formula; space group; system; theory; remark; result
ligand exchange reaction [Ga(H2O)6]³⁺ + CH2N5⁻ → [Ga(CH3N5)(OH)(H2O)4]²⁺ + H2O in water; -; ligand, in any protonation state: 5-aminotetrazolate; ωB97M-V/SMD//B3LYP-D4 with 12 explicit outer waters; "this method missed its lab check; the method's mean absolute error on like measurements is 1.8 log units"; "log10 of the association constant at 25 °C 4.3; standard Gibbs energy of reaction (ΔrG°) at 25 °C -24.5 kJ/mol"
tetragonal (P42/nmc) HfO2; -; clamped to the polar phase's (101) plane at -1% biaxial strain, in its own lowest orientation; r2SCAN+rVV10; -; "mass density ρ 10.719 g cm⁻³; effective polar optical phonon frequency 172 cm^-1"
LaRu2As2; I4/mmm; r2SCAN-relaxed structure; r²SCAN; -; "ρλ along the a axis at constant λ 21.9 ×10⁻¹⁶ Ω m²; ρλ along the c axis at constant λ 9.22 ×10⁻¹⁶ Ω m²; ρ0λ from the directionally averaged conductivity in the constant-mean-free-path approximation 15.0 ×10⁻¹⁶ Ω m²"
Al(CH3CH(CH2)CH3)Cl/RhAl(110) (Al/Rh termination); -; -; rev-vdW-DF2; -; "shortest Al-Rh distance (adsorbate Al, surface Rh) 2.54 angstrom; nearest-neighbor distance from adsorbate Al to surface Al 2.83 angstrom; shortest Cl-Al distance (adsorbate Cl, surface Al) 2.54 angstrom; Al-C bond length of the adsorbed species 1.98 angstrom; largest C-C bond length inside the adsorbate 1.54 angstrom; Al-Cl bond length of the adsorbed species 2.29 angstrom"